Computed values

Compound, Case, Method, Remark, ¹⁷O quadrupole coupling constant (C_Q) [MHz]
low-density amorphous InGaZnO4 (4.75 g/cm³), "O atom (bonded to 1 In, 2 Ga and 1 Zn; to 2 Ga and 1 Zn without the defect; 3.72 Å from the defect) at an O vacancy (charge +2; the missing O was bonded to 2 In, 1 Ga and 1 Zn; nearest metals Ga at 2.1 Å, In at 2.2 Å, In at 2.7 Å, Zn at 2.9 Å and Ga at 3.1 Å)", LAK on r2SCAN geometries, such values missed their lab check; a learned potential made the glass; includes a lasting rearrangement of the glass, -3.36